First-principles data

HSE06 hybrid DFT gives HfV₂PtS₈ in C2/m (same cell size and shape as HfSn₂PtS₈) a magnetic moment per atom of 0.17 μB per atom.
r2SCAN meta-GGA gives Fe₅As in Cmmm (remark: doubtful: it relaxed to a cell whose proportions differ from the given one's by over 8%) a softest optical mode frequency at q = 0 (negative if unstable) of 96.60 cm^-1.
PET-OMat-S (machine-learned potential) predicts that ZrIn₂Ga in I4/mmm (remark: without LO-TO splitting) has a highest phonon wavenumber at q = 0 (without LO–TO splitting) of 183 cm^-1.
optB88-vdW gives HgI (mercurous iodide) in I4/mmm a theoretical smallest direct gap of 1.616 eV.
LAK predicts that Zr₂N₂Se in P-3m1 (remark: doubtful: it includes the strain energy of another functional's geometry) has a ΔHf of -1.82 eV atom⁻¹.
DFT (PBEsol) predicts that K₂AlO₂F in P-3m1 has a bulk elastic modulus of 95 GPa.
r2SCAN meta-GGA predicts that palmierite-type Ba3Nb2O8 in R-3m has a theoretical Eg of 5.27 eV.
BEEF-vdW predicts that In5As2Sb3 in Imm2 has a cell volume per atom of 34.4 Å³ per atom.